SrPbZr₂O₆ (No. 121), under uniaxial strain of +3% in the [100] direction | DFT-PBEsol | calculated smallest direct gap: 3.321 eV
BaCl2 (P-62m) | r2SCAN+D3(BJ) | calculated smallest direct gap: 5.060 eV